Simulation summary

| Crystal | Case | Theory | Remark | Result |
|---|---|---|---|---|
| single gas-phase pair of neutral Si and Fe atoms | lowest state found, E(AB) − E(A) − E(B) | scalar-relativistic r²SCAN | not checked against measurements | interaction energy (1.1 Å apart) 33.59 eV; interaction energy (1.2 Å apart) 20.64 eV; interaction energy (1.3 Å apart) 12.32 eV; interaction energy (1.4 Å apart) 6.921 eV; interaction energy (1.5 Å apart) 3.371 eV; interaction energy (1.6 Å apart) 1.040 eV |
| single gas-phase pair of neutral Cr and Mo atoms | lowest state found, E(AB) − E(A) − E(B) | scalar-relativistic Hartree-Fock | not checked against measurements | interaction energy (2 Å apart) 2.549 eV |
| single gas-phase pair of neutral Rh and Bi atoms | lowest state found, E(AB) − E(A) − E(B) | scalar-relativistic LDA | not checked against measurements; lacks spin-orbit coupling, which matters here | interaction energy (2 Å apart) -1.722 eV; interaction energy (2.2 Å apart) -3.640 eV; interaction energy (2.4 Å apart) -3.871 eV |
| single gas-phase pair of neutral Mg and Ag atoms | lowest state found, E(AB) − E(A) − E(B) | scalar-relativistic MP2 | not checked against measurements | interaction energy (0.5 Å apart) 1087.1 eV; interaction energy (0.6 Å apart) 618.8 eV; interaction energy (0.7 Å apart) 374.4 eV; interaction energy (0.8 Å apart) 236.9 eV; interaction energy (0.9 Å apart) 153.5 eV; interaction energy (1 Å apart) 98.61 eV |
| single gas-phase pair of neutral Se and Rb atoms | lowest state found, E(AB) − E(A) − E(B) | scalar-relativistic ωB97M-V | not checked against measurements | interaction energy (0.3 Å apart) 8080.7 eV; interaction energy (0.35 Å apart) 5460.1 eV; interaction energy (0.4 Å apart) 3797.7 eV; interaction energy (0.45 Å apart) 2712.0 eV; interaction energy (0.5 Å apart) 2006.8 eV; interaction energy (0.6 Å apart) 1116.4 eV |
| isolated system of two neutral lanthanum atoms | lowest state found, E(AB) − E(A) − E(B) | scalar-relativistic r²SCAN | not checked against measurements | interaction energy (0.35 Å apart) 11120.1 eV; interaction energy (0.4 Å apart) 7651.8 eV; interaction energy (0.45 Å apart) 5424.1 eV; interaction energy (0.5 Å apart) 3825.6 eV; interaction energy (0.6 Å apart) 2082.4 eV; interaction energy (0.7 Å apart) 1251.4 eV |
| an isolated pair of neutral Mg and Cd atoms | lowest electronic state found, relative to the separate atoms | scalar-relativistic PBE0 | not checked against measurements | interaction energy (0.5 Å apart) 1108.0 eV; interaction energy (0.6 Å apart) 631.7 eV; interaction energy (0.7 Å apart) 386.0 eV; interaction energy (0.8 Å apart) 248.2 eV; interaction energy (0.9 Å apart) 160.9 eV; interaction energy (1 Å apart) 103.0 eV |
| single gas-phase pair of neutral He and Au atoms | lowest state found, E(AB) − E(A) − E(B) | scalar-relativistic LDA | not checked against measurements | interaction energy (0.1 Å apart) 9628.6 eV; interaction energy (0.125 Å apart) 6559.0 eV; interaction energy (0.15 Å apart) 4666.0 eV; interaction energy (0.2 Å apart) 2583.4 eV; interaction energy (0.25 Å apart) 1581.9 eV; interaction energy (0.3 Å apart) 1041.9 eV |
| single gas-phase pair of neutral Sn and Xe atoms | lowest state found, E(AB) − E(A) − E(B) | scalar-relativistic ωB97M-V | not checked against measurements | interaction energy (2.4 Å apart) 1.927 eV; interaction energy (2.6 Å apart) 0.820 eV; interaction energy (2.8 Å apart) 0.280 eV; interaction energy (3 Å apart) 0.030 eV; interaction energy (3.25 Å apart) -0.086 eV |
| isolated system of two neutral bismuth atoms | lowest state found, E(AB) − E(A) − E(B) | scalar-relativistic Hartree-Fock | not checked against measurements; lacks spin-orbit coupling, which matters here | interaction energy (1.2 Å apart) 199.9 eV; interaction energy (1.3 Å apart) 131.7 eV; interaction energy (1.4 Å apart) 87.82 eV; interaction energy (1.5 Å apart) 59.07 eV; interaction energy (1.6 Å apart) 39.92 eV; interaction energy (1.8 Å apart) 18.11 eV |
| single gas-phase pair of neutral B and V atoms | lowest state found, E(AB) − E(A) − E(B) | scalar-relativistic r²SCAN | not checked against measurements | interaction energy (0.35 Å apart) 733.3 eV; interaction energy (0.4 Å apart) 525.2 eV; interaction energy (0.45 Å apart) 388.9 eV; interaction energy (0.5 Å apart) 293.9 eV |
| single gas-phase pair of neutral Pb and Bi atoms | lowest state found, E(AB) − E(A) − E(B) | scalar-relativistic LDA | not checked against measurements; lacks spin-orbit coupling, which matters here | interaction energy (1.2 Å apart) 183.3 eV; interaction energy (1.3 Å apart) 118.4 eV; interaction energy (1.4 Å apart) 76.72 eV; interaction energy (1.5 Å apart) 49.62 eV; interaction energy (1.6 Å apart) 31.79 eV; interaction energy (1.8 Å apart) 11.96 eV |
| an isolated pair of neutral Sc and Ir atoms | lowest electronic state found, relative to the separate atoms | scalar-relativistic LDA | not checked against measurements; lacks spin-orbit coupling, which matters here | interaction energy (1.6 Å apart) -3.347 eV; interaction energy (1.8 Å apart) -7.309 eV |
| single gas-phase pair of neutral As and Se atoms | lowest state found, E(AB) − E(A) − E(B) | scalar-relativistic ωB97M-V | not checked against measurements | interaction energy (0.6 Å apart) 1014.9 eV; interaction energy (0.7 Å apart) 568.5 eV; interaction energy (0.8 Å apart) 326.4 eV; interaction energy (0.9 Å apart) 197.7 eV; interaction energy (1 Å apart) 124.8 eV; interaction energy (1.1 Å apart) 80.32 eV |
| single gas-phase pair of neutral Sn and Ba atoms | lowest state found, E(AB) − E(A) − E(B) | scalar-relativistic PBE0 | not checked against measurements | interaction energy (2.4 Å apart) 0.580 eV; interaction energy (2.6 Å apart) -0.508 eV; interaction energy (2.8 Å apart) -1.112 eV |
| an isolated pair of neutral Ga and Os atoms | lowest electronic state found, relative to the separate atoms | scalar-relativistic LDA | not checked against measurements; lacks spin-orbit coupling, which matters here | interaction energy (1 Å apart) 169.1 eV; interaction energy (1.1 Å apart) 104.7 eV; interaction energy (1.2 Å apart) 65.20 eV; interaction energy (1.3 Å apart) 40.61 eV; interaction energy (1.4 Å apart) 25.03 eV; interaction energy (1.5 Å apart) 14.57 eV |
| an isolated pair of neutral Pd and Sn atoms | lowest electronic state found, relative to the separate atoms | scalar-relativistic CCSD(T) | not checked against measurements | interaction energy (1.3 Å apart) 69.76 eV; interaction energy (1.4 Å apart) 43.92 eV; interaction energy (1.5 Å apart) 26.99 eV; interaction energy (1.6 Å apart) 15.84 eV; interaction energy (1.8 Å apart) 4.014 eV; interaction energy (2 Å apart) -0.725 eV |
| single gas-phase pair of neutral Ni and As atoms | lowest state found, E(AB) − E(A) − E(B) | scalar-relativistic ωB97M-V | not checked against measurements | interaction energy (0.25 Å apart) 9516.4 eV; interaction energy (0.3 Å apart) 6243.7 eV; interaction energy (0.35 Å apart) 4192.6 eV; interaction energy (0.4 Å apart) 2834.6 eV; interaction energy (0.45 Å apart) 1987.3 eV; interaction energy (0.5 Å apart) 1443.2 eV |
| an isolated pair of neutral S and Y atoms | lowest electronic state found, relative to the separate atoms | scalar-relativistic LDA | not checked against measurements | interaction energy (1.1 Å apart) 74.74 eV; interaction energy (1.2 Å apart) 48.03 eV; interaction energy (1.3 Å apart) 30.77 eV; interaction energy (1.4 Å apart) 18.81 eV; interaction energy (1.5 Å apart) 10.51 eV; interaction energy (1.6 Å apart) 4.484 eV |
| an isolated pair of neutral S and Rh atoms | lowest electronic state found, relative to the separate atoms | scalar-relativistic Hartree-Fock | not checked against measurements | interaction energy (2 Å apart) -0.391 eV |
| single gas-phase pair of neutral Rh and Hg atoms | lowest state found, E(AB) − E(A) − E(B) | scalar-relativistic ωB97M-V | not checked against measurements | interaction energy (1.5 Å apart) 33.92 eV; interaction energy (1.6 Å apart) 21.99 eV; interaction energy (1.8 Å apart) 8.691 eV; interaction energy (2 Å apart) 2.885 eV; interaction energy (2.2 Å apart) 0.347 eV; interaction energy (2.4 Å apart) -0.558 eV |
| single gas-phase pair of neutral N and Sb atoms | lowest state found, E(AB) − E(A) − E(B) | scalar-relativistic PBE0 | not checked against measurements | interaction energy (1 Å apart) 62.97 eV; interaction energy (1.1 Å apart) 38.17 eV; interaction energy (1.2 Å apart) 21.54 eV; interaction energy (1.3 Å apart) 10.82 eV; interaction energy (1.4 Å apart) 4.166 eV; interaction energy (1.5 Å apart) 0.230 eV |
| single gas-phase pair of neutral K and Br atoms | lowest state found, E(AB) − E(A) − E(B) | scalar-relativistic PBE0 | not checked against measurements | interaction energy (0.5 Å apart) 1246.0 eV; interaction energy (0.6 Å apart) 703.2 eV; interaction energy (0.7 Å apart) 435.7 eV; interaction energy (0.8 Å apart) 285.5 eV; interaction energy (0.9 Å apart) 191.0 eV; interaction energy (1 Å apart) 128.0 eV |
| single gas-phase pair of neutral Rb and Pt atoms | lowest state found, E(AB) − E(A) − E(B) | scalar-relativistic CCSD(T) | not checked against measurements; lacks spin-orbit coupling, which matters here | interaction energy (1.1 Å apart) 147.2 eV; interaction energy (1.2 Å apart) 92.59 eV; interaction energy (1.3 Å apart) 58.38 eV; interaction energy (1.4 Å apart) 36.52 eV; interaction energy (1.5 Å apart) 22.42 eV; interaction energy (1.6 Å apart) 13.32 eV |
| single gas-phase pair of neutral Nb and In atoms | lowest state found, E(AB) − E(A) − E(B) | scalar-relativistic CCSD(T) | not checked against measurements | interaction energy (0.4 Å apart) 5541.0 eV; interaction energy (0.45 Å apart) 3941.7 eV; interaction energy (0.5 Å apart) 2905.0 eV; interaction energy (0.6 Å apart) 1676.2 eV; interaction energy (0.7 Å apart) 990.2 eV; interaction energy (0.8 Å apart) 584.3 eV |
| single gas-phase pair of neutral Pt and Pb atoms | lowest state found, E(AB) − E(A) − E(B) | scalar-relativistic r²SCAN | not checked against measurements | interaction energy (0.45 Å apart) 8293.5 eV; interaction energy (0.5 Å apart) 5770.8 eV; interaction energy (0.6 Å apart) 3034.7 eV; interaction energy (0.7 Å apart) 1714.9 eV; interaction energy (0.8 Å apart) 1010.3 eV; interaction energy (0.9 Å apart) 616.1 eV |
| single gas-phase pair of neutral Mg and Pb atoms | lowest state found, E(AB) − E(A) − E(B) | scalar-relativistic LDA | not checked against measurements | interaction energy (0.25 Å apart) 9291.8 eV; interaction energy (0.3 Å apart) 5973.8 eV; interaction energy (0.35 Å apart) 4035.0 eV; interaction energy (0.4 Å apart) 2824.9 eV; interaction energy (0.45 Å apart) 2021.7 eV; interaction energy (0.5 Å apart) 1471.8 eV |
| single gas-phase pair of neutral Be and Mn atoms | lowest state found, E(AB) − E(A) − E(B) | scalar-relativistic LDA | not checked against measurements | interaction energy (0.8 Å apart) 44.83 eV; interaction energy (0.9 Å apart) 26.02 eV; interaction energy (1 Å apart) 15.38 eV; interaction energy (1.1 Å apart) 9.364 eV; interaction energy (1.2 Å apart) 5.851 eV; interaction energy (1.3 Å apart) 3.632 eV |
| an isolated pair of neutral P atoms | lowest electronic state found, relative to the separate atoms | scalar-relativistic ωB97M-V | not checked against measurements | interaction energy (0.9 Å apart) 91.28 eV; interaction energy (1 Å apart) 61.06 eV; interaction energy (1.1 Å apart) 39.22 eV; interaction energy (1.2 Å apart) 23.26 eV; interaction energy (1.3 Å apart) 12.08 eV; interaction energy (1.4 Å apart) 4.640 eV |
| an isolated pair of neutral P and Ta atoms | lowest electronic state found, relative to the separate atoms | scalar-relativistic r²SCAN | not checked against measurements; lacks spin-orbit coupling, which matters here | interaction energy (0.9 Å apart) 191.3 eV; interaction energy (1 Å apart) 120.2 eV; interaction energy (1.1 Å apart) 75.87 eV; interaction energy (1.2 Å apart) 48.00 eV; interaction energy (1.3 Å apart) 30.00 eV; interaction energy (1.4 Å apart) 18.36 eV |
| single gas-phase pair of neutral Ti and Mo atoms | lowest state found, E(AB) − E(A) − E(B) | scalar-relativistic LDA | not checked against measurements | interaction energy (0.6 Å apart) 887.0 eV; interaction energy (0.7 Å apart) 516.7 eV; interaction energy (0.8 Å apart) 293.4 eV; interaction energy (0.9 Å apart) 167.9 eV; interaction energy (1 Å apart) 96.98 eV; interaction energy (1.1 Å apart) 55.46 eV |
| an isolated pair of neutral Y atoms | lowest electronic state found, relative to the separate atoms | scalar-relativistic r²SCAN | not checked against measurements | interaction energy (1.3 Å apart) 59.97 eV; interaction energy (1.4 Å apart) 39.90 eV; interaction energy (1.5 Å apart) 26.45 eV; interaction energy (1.6 Å apart) 17.35 eV; interaction energy (1.8 Å apart) 7.073 eV; interaction energy (2 Å apart) 2.248 eV |